sinoite (disilicon dinitride oxide), -3% isotropic strain within the (001) plane | PBEsol | calculated energy gap: 5.4 eV
Ca1 Mn1 O2 in R3̄m, #166 | PBE (remark: not the ground state) | density: 4.204 g/cm3 | mean nearest-neighbour distance: 2.303 angstrom | a: 3.311 angstrom | lattice parameter c: 15.85 angstrom | mean bond length between the Ca site and its 6 nearest neighbours: 2.368 angstrom
Zn3S2Se in P3m1 | r2SCAN | formation energy from the elements: -0.9 eV atom⁻¹
Ge1 Si5 in P3m1, #156, (0001) in-plane biaxial strain of +2.25%, no out-of-plane cell relaxation | MS2 | energy relative to the unstrained structure: 15.37 meV per atom | direction-averaged in-plane stress σip (positive for tension): 5.096 GPa
Ge1 Hf1 O8 Ti1 Zr1 in I4̄, #82, +2% isotropic strain within the (001) plane | PET-OMAD-S (machine-learned potential) | energy relative to the unstrained structure: 11.71 meV per atom | direction-averaged in-plane stress σip (positive for tension): 8.769 GPa
Co1 Cu1 Pd1 in P3̄m1, #164, (0001) in-plane biaxial strain of +1.5%, no out-of-plane cell relaxation | PW91 | density of states N(E) averaged over approximately EF ± 0.2 eV: 0.965 states/eV per atom | near-EF spin polarization: -64.28 % | maximum site-projected spin moment: 1.817 Bohr magnetons
H1 Sb1 Te3 in R3̄, #148 | PBEsol | formation energy from the elements: 0.2 eV atom⁻¹
SnSi5 in P3m1 | PET-OMat-S (machine-learned potential) | formation energy from the elements: 0.1 eV atom⁻¹
GeSi2C3 in P3m1 | rev-vdW-DF2 | density of states N(E) averaged over approximately EF ± 0.2 eV: 0.231 states/eV per atom
Mo1 S1 Te1 in P3m1, #156, +1% isotropic strain within the (0001) plane | rev-vdW-DF2 | a: 3.391 angstrom | lattice parameter c: 26.29 angstrom | density: 6.483 g/cm3 | mean nearest-neighbour distance: 2.563 angstrom | minimum first-shell coordination distance d_min of S: 2.437 angstrom | distance from S to its farthest first-shell neighbor: 2.464 angstrom
β-tin in I4₁/amd, #141, +2% isotropic strain within the (001) plane | PET-OMat-S (machine-learned potential) | energy relative to the unstrained structure: 7.686 meV per atom | direction-averaged in-plane stress σip (positive for tension): 2.057 GPa
Na2 Ni1 O2 in I4/mmm, #139 | PBEsol (remark: not the ground state) | formation energy from the elements: -1.1 eV atom⁻¹